Simulation summary

transition-state theory on r2SCAN+rVV10 run on single Ir adatom at a B-type step on Ir(111) with 50% Ge in the edge row, at every other site (remark: this method missed its lab check on barriers; the adatom is metastable, as it's lower once it enters or rearranges the surface; the program warned about an electronic state; the added element's arrangement is assumed; the prefactor is assumed, and may be tenfold off; only a scale, as the barrier is under 3 kT) finished: frequency per pathway of exchange descent at the step edge at 250 °C = 1.9e+11 s⁻¹, frequency per pathway of exchange descent at the step edge at 400 °C = 3.3e+11 s⁻¹
transition-state theory on PBEsol run on isolated Ir adatom at the A-type step (square microfacet) of Rh(111) (remark: the same calculation in r2SCAN+rVV10 missed its lab check on barriers; the adatom is metastable, as it's lower once it enters or rearranges the surface; the prefactor is assumed, and may be tenfold off) finished: frequency per pathway of exchange descent at the step edge at 25 °C = 8.1e+08 s⁻¹, frequency per pathway of exchange descent at the step edge at 100 °C = 4e+09 s⁻¹, frequency per pathway of exchange descent at the step edge at 250 °C = 2.5e+10 s⁻¹, frequency per pathway of exchange descent at the step edge at 400 °C = 6.8e+10 s⁻¹
transition-state theory on RPBE with r2SCAN+rVV10's prefactor run on single Cu adatom at a B-type step on Cu(111) with 50% Mg in the edge row, at every other site (remark: the same calculation in r2SCAN+rVV10 missed its lab check on barriers; the adatom is metastable, as it's lower once it enters or rearranges the surface; the added element's arrangement is assumed; the prefactor is assumed, and may be tenfold off) finished: frequency per pathway of exchange descent at the step edge at 25 °C = 1.9e+10 s⁻¹, frequency per pathway of exchange descent at the step edge at 100 °C = 4.8e+10 s⁻¹